First-principles data

Task: estimate the PBEsol on HSE06 geometries result for an iridium-for-aluminum substitution in wurtzite aluminium nitride in P63mc, hexagonal (charge -2, spin 1, about C3v symmetry, nucleus: Al with 4 N at 1.87 to 1.90 Å, 5.16 Å from the atom with the most spin, mean of 6 alike).
Answer: quadrupole coupling eQVzz/h of ²⁷Al 2.20 MHz and net spin on the atom (in its Voronoi cell) 0.002 electrons

Q: What does PBEsol on HSE06 geometries give for a gallium-for-aluminum substitution paired with an yttrium-for-aluminum substitution in alpha-aluminium oxide (charge -1, spin 1/2, about C1 symmetry, nucleus: Al with 6 O at 1.70 to 2.05 Å, 3.82 Å from the atom with the most spin) (remark: this charge is never the stable one)?
A: The quadrupole coupling eQVzz/h of ²⁷Al is -13.1 MHz and the net spin on the atom (in its Voronoi cell) is 0.006 electrons.